Sr2Pd [Pnma] was studied in r²SCAN+rVV10, where its net transport spin polarization along the majority-spin direction equals 0.00 %, its vF (rms) equals 3.94 10⁵ m/s, its smallest principal plasma frequency equals 1.95 eV, its resistivity–mean free path product equals 44.8 10⁻¹⁶ Ω m², its ρ × λ (best axis) equals 38.1 10⁻¹⁶ Ω m² and its resistivity–mean free path product along the least favorable axis equals 54.8 10⁻¹⁶ Ω m².

Within r2SCAN, TaAl [P4/mmm] is found to have a net transport spin polarization along the majority-spin direction of 0.00 %, a smallest principal plasma frequency of 4.92 eV, a maximum plasma frequency over all directions of 6.68 eV, a resistivity–mean free path product of 12.4 10⁻¹⁶ Ω m², a ρ × λ (best axis) of 9.0 10⁻¹⁶ Ω m² and a resistivity–mean free path product along the least favorable axis of 15.2 10⁻¹⁶ Ω m².